orthorhombic Ca4Cu4As2BiSb [Imm2, No. 44] by PET-OMat-S (machine-learned potential) → ΔH_f -0.64 eV/atom
Cd2CuZnO4 [P-42m] by HSE06 → ΔH_f -0.98 eV/atom
orthorhombic Au2CdSiS4 [Pmn21, No. 31] by HSE06 (remark: doubtful: it includes the strain energy of another functional's geometry) → ΔH_f -0.40 eV/atom
NaLiBe2Bi2 [P-3m1] by GGA-PBEsol → ΔH_f -0.05 eV/atom
monoclinic Ba6BiSb2Br3 [C2/m, No. 12] by r2SCAN+SOC → ΔH_f -1.81 eV/atom
tetragonal ZrIr2As2 [I4/mmm, No. 139] by HSE06 → ΔH_f -0.39 eV/atom
hexagonal Pd2B [P63/mmc, No. 194] by r²SCAN → ΔH_f -0.12 eV/atom
MoRu3Cu2 [P4/mmm] by PET-MAD-S 1.6 (machine-learned potential) → ΔH_f 0.27 eV/atom
rhombohedral CaTlSCl [R3m, No. 160] by optPBE-vdW → ΔH_f -1.79 eV/atom
monoclinic La6As2SbBiP2 [C2/m, No. 12] by GGA-PBEsol → ΔH_f -1.36 eV/atom
rhombohedral ZnAlAsSe [R3m, No. 160] by PBEsol+D3(BJ) → ΔH_f -0.48 eV/atom
monoclinic Y6C2NO3 [C2/m, No. 12] by BLYP → ΔH_f -2.27 eV/atom
orthorhombic Yb2Ag3RuSi4 [C222, No. 21] by r2SCAN-L → ΔH_f -0.38 eV/atom
trigonal Pd9MgZn2 [P-3m1, No. 164] by r2SCAN-L → ΔH_f -0.35 eV/atom
NaAuBaSe2 [P2/c] by LDA (remark: doubtful: it includes the strain energy of another functional's geometry) → ΔH_f -1.15 eV/atom
monoclinic RbKNa2MgZn3P4 [Cm, No. 8] by LDA (remark: doubtful: it includes the strain energy of another functional's geometry) → ΔH_f -0.46 eV/atom
tetragonal InGa4P2Bi3 [I-4m2, No. 119] by r²SCAN → ΔH_f -0.12 eV/atom
Ni2In-type Zr2Al by PET-MAD-S 1.6 (machine-learned potential) → ΔH_f -0.40 eV/atom
cubic Ba2AgAs [Fm-3m, No. 225] by MS2 → ΔH_f -0.70 eV/atom
tetragonal Mg2CdZnS4 [I-42m, No. 121] by r2SCAN+rVV10 (remark: doubtful: it includes the strain energy of another functional's geometry) → ΔH_f -1.29 eV/atom
InGaSSe [R3m] by HSE06+D3(BJ) → ΔH_f -0.67 eV/atom
rhombohedral Sc2PbS4 [R-3m, No. 166] by HSE06+D3(BJ) → ΔH_f -0.90 eV/atom
orthorhombic MgZn2Te3 [Imm2, No. 44] by AM05 → ΔH_f -0.53 eV/atom
PtO2 [R-3m] by RPA@r2SCAN → ΔH_f -0.47 eV/atom; vs expt.: PtO2 (phase not stated): formation enthalpy -134 kJ/mol, or -0.464 eV/atom (298 K)